Na2NbO6Ta [Fm-3m] by MACE-MPA-0+D3(BJ) (machine-learned potential) → Poisson's ratio ν_H in the Hill approximation 0.272, longitudinal acoustic velocity (polycrystalline average) 7.665 km/s, transverse wave speed c_T in a polycrystalline solid 4.287 km/s, θ_D^el 611.1 K
Ge2O6Ti [C2] by PBEsol+U → mixing energy relative to GeO2 and TiO2 in the P3121 structure -5.304 meV atom⁻¹
Ga2Al2N3P [P3m1], (11-20) surface, 5.0 Å film by DFT-LDA (remark: doubtful: it includes the strain energy of another functional's geometry) → surface energy per unit area 1.36 J m⁻²
CdPbSTe [R3m] by TPSS → calculated smallest direct gap 0.983 eV
wurtzite boron nitride, zinc substitutional on boron, site fraction 1/24 by r2SCAN meta-GGA (remark: doubtful: the moment doesn't fit the electron count, so bands are partly filled on this k-mesh) → net μ_spin per cell 0.778 Bohr magnetons, max. atomic spin moment m_s 0.075 Bohr magnetons
Cd3Se2Te [P3m1], (11-20) slab, 4.4 Å slab by TPSS (remark: doubtful: it includes the strain energy of another functional's geometry) → surface energy per unit area 0.17 J m⁻²
Al3N4Y [Cmmm] by PET-OMat-S (machine-learned potential) → bulk modulus K 202 GPa
CuSn4 [Ccce], (110) slab, 8.3 Å slab by r2SCAN+SOC → electron work function 4.16 eV
PtY2Zn [P4/mmm] by r2SCAN meta-GGA → density of electronic states g(E) within roughly 0.4 eV on either side of the Fermi level 0.546 states/eV per atom
CdMoO6Te [P-421m], 2D sheet, 2-layer by r2SCAN+D3(BJ) → IP 8.30 eV
BaMn2Sb2 [I4/mmm], Sr substituting for Ba, 1 in 5 by DFT (PBEsol) → cell length a 4.288 Å, c-axis lattice parameter 13.62 Å, average bond length at the dopant site (8 nearest neighbors) 3.531 Å, relative variation of the volume per atom -0.923 %
SSb4Se3Te2 [Cm], 2D sheet, 1 layer thick by SevenNet-0+D3(BJ) (machine-learned potential) → cleaving energy 0.40 J m⁻²
GeO4Ti [Immm] by r2SCAN+rVV10 (remark: doubtful: it includes the strain energy of another functional's geometry) → E_f -2.51 eV per atom
ordered In0.5Sc0.5N [Pna21], (010) slab, 10.6 Å slab by RPBE → IP 4.13 eV
Ag2Ga2SrZr [Imm2] by DFT (PBE) → minimum optical phonon frequency ω_min at the Γ point (imaginary modes negative) 53.14 cm⁻¹
TiPdSi2 [P21/m], (010) surface, 7.1 Å film by WC → density of electronic states g(E) within roughly 0.2 eV on either side of the Fermi level 0.638 states/eV per atom
wurtzite InSb, (10-10) slab, 4.1 Å slab by DFT (PBE) → IP 4.83 eV [experimental value: InSb (F-43m): ionisation energy = 4.8 eV (photoemission threshold)]
thortveitite-type O7Si2Y2, (110) slab, 10.8 Å slab by DFT (PBE) → electron affinity (EA) 2.06 eV
NaLiAu2Ge2 [Imm2], neutral Na vacancy, 24-atom cell by DFT (PBEsol) → mean outward relaxation of the nearest neighbours around the defect -0.038 Å, max. displacement of host atoms 0.101 Å
SSe2TeZr2 [P3m1] by r2SCAN+SOC → density of electronic states g(E) within roughly 0.4 eV on either side of the Fermi level 0.329 states/eV per atom
Mo2SSe2Te, 2D sheet by DFT-LDA → harmonic mean of the directional hole effective masses 0.639 m₀
ordered Ge0.5Si0.5O2 [Cmmm] by vdW-DF-cx → V/N 8.8 Å^3/atom
Hf2Si8TiZr [Pm], point defect As_{Si} (site 6 of 8), 1 out of 16 by DFT-LDA → substitution energy 0.42 eV
MoSeTe [Pm], Sb substituting for Mo (next to 2 Mo, 2 Se and 4 Te), 25% Sb by DFT (PBE) → density of electronic states g(E) within roughly 0.4 eV on either side of the Fermi level 0.474 states/eV per atom
GeHgSe2 [Pmn21] by DFT (PBEsol) → calculated smallest direct gap 0.469 eV
AlGa2In2P5 [Cm], neutral point defect Li_{i}, periodic cell with 30 atoms by DFT (PBEsol) (remark: doubtful) → net μ_spin per cell 0.000 Bohr magnetons, max. atomic spin moment m_s 0.000 Bohr magnetons
Bi2Te3 [R-3m], 2D sheet, 2-layer by r2SCAN+D4 → electron affinity (EA) 4.33 eV [experimental value: Bi2Te3 (R-3m): electron affinity = 5.2 eV]
Ga2CO [P3m1] by DFT (PBEsol) → density of electronic states g(E) within roughly 0.4 eV on either side of the Fermi level 0.103 states/eV per atom
AlLiSi2Y [Imm2] by DFT (PBE) → density of electronic states g(E) within roughly 0.4 eV on either side of the Fermi level 0.471 states/eV per atom
ordered MoS0.5Se1.5 [P-3m1], point defect Nb_{Mo} (next to 3 S and 3 Se), 1 out of 12 by PBE+D3(BJ) (remark: doubtful) → net μ_spin per cell 0.133 Bohr magnetons, max. atomic spin moment m_s 0.031 Bohr magnetons
L10 NiCu [P4/mmm] by r2SCAN meta-GGA → E_f 0.08 eV per atom
HOZr [F-43m] by MACE-MPA-0 (machine-learned potential) → mixing energy relative to ZrH2 and ZrO2 in the Fm-3m structure 167.8 meV atom⁻¹